Computed values

Y4Te2Se3 (space group P-3m1) was studied in vdW-DF3-opt2, where its net spin moment equals 0.00 μB per atom.

Mg2BC (space group P6_3/mmc) was studied in r2SCAN meta-GGA, where its net spin moment equals 0.00 μB per atom.

VFeRuAl (space group F-43m) was studied in r2SCAN meta-GGA, where its net spin moment equals 0.00 μB per atom.

BaS2O6F2 (space group P-3m1) was studied in r2SCAN meta-GGA, where its net spin moment equals 0.00 μB per atom.

Within r2SCAN meta-GGA, TiTa6MnFe8Sb8 (space group F-43m) is found to have a net spin moment of 0.04 μB per atom.

LiNbTeSe (space group P63mc) was studied in r2SCAN meta-GGA, where its net spin moment equals 0.00 μB per atom.

Within r2SCAN+rVV10, ordered CuSe0.75S0.25 (space group P3m1) is found to have a net spin moment of 0.00 μB per atom.

Within GGA-PBEsol, Na3C6S (space group P21/m) is found to have a net spin moment of 0.00 μB per atom.

Sr2PbZrO6 (strontium lead zirconium oxide) (space group P2_1/c) was studied in r2SCAN meta-GGA, where its net spin moment equals 0.00 μB per atom.

Within r2SCAN meta-GGA, Th2NiB10 (space group Pbam) is found to have a net spin moment of 0.00 μB per atom.

ordered Cd0.5Zn0.5O (space group Pmc2_1) was studied in r2SCAN meta-GGA, where its net spin moment equals 0.00 μB per atom.

Within r2SCAN meta-GGA, scheelite-type LiScF4 is found to have a net spin moment of 0.00 μB per atom.

Tc4Os4CN (space group P-6m2) was studied in r2SCAN meta-GGA, where its net spin moment equals 0.00 μB per atom.

Mo2FeAl4B2 (space group Pmmn) was studied in r2SCAN meta-GGA, where its net spin moment equals 0.00 μB per atom.

Within r2SCAN+rVV10, PtIn intermetallic (space group Pm-3m) is found to have a net spin moment of 0.00 μB per atom.

Ti3NbN4 (titanium niobium nitride) (space group R3m) was studied in r2SCAN meta-GGA, where its net spin moment equals 0.00 μB per atom.

Within r2SCAN meta-GGA, Cu11Zn3GeS15 (space group P31m) is found to have a net spin moment of 0.00 μB per atom.

Within GGA-PBEsol, La2Cu3Si5 (lanthanum copper silicide) (space group P4mm) is found to have a net spin moment of 0.00 μB per atom.

Ta2Si (tantalum silicide) (space group I4/mcm) was studied in GGA-PBEsol, where its net spin moment equals 0.00 μB per atom.

MgAg2SiPo4 (space group I-4) was studied in r2SCAN meta-GGA, where its net spin moment equals 0.00 μB per atom.

BiTiTaO6 (space group Pna21) was studied in r2SCANh, where its net spin moment equals 0.00 μB per atom.

Within r2SCAN+rVV10, NaInP2 (space group P-421m) is found to have a net spin moment of 0.00 μB per atom.

Within r2SCAN+rVV10, Cs2SnSiTe4 (space group P21/c) is found to have a net spin moment of 0.00 μB per atom.

Within optB88-vdW, CuSbI (space group R-3m) is found to have a net spin moment of 0.00 μB per atom.